Within r²SCAN+rVV10, parallel two-layer GaSe with the top layer sliding from BccB to CaaC over an AbbA bottom layer (P = 4 GPa along the layer normal, ABC notation starting at the bottom, uppercase for anion sites) (remark: this method missed its lab check) is found to have a domain wall (DW) width (shear type, Frenkel-Kontorova estimate) of 2.47 nm.
Within r²SCAN+rVV10, α-In2Se3-structured In2S3 bilayer, face to face through the fourfold sides, AcBbA BcCaB → AcBbA CaAbC sliding (-4% equibiaxial strain, bottom-up stacking notation, uppercase anions) (remark: this method missed its lab check; a layer's own planes slip at some shifts, so it may keep its form only by symmetry) is found to have a domain wall (DW) width (shear type, Frenkel-Kontorova estimate) of 4.20 nm.